| Crystal | Symmetry | System | Theory | Surface energy γ [J/m2] |
|---|---|---|---|---|
| Rh-Ni-Cu-Al compound Rh3Ni2CuAl6 | C2/m | (001) face, 18.7 Å thick film | r2SCAN+rVV10 | 1.9 |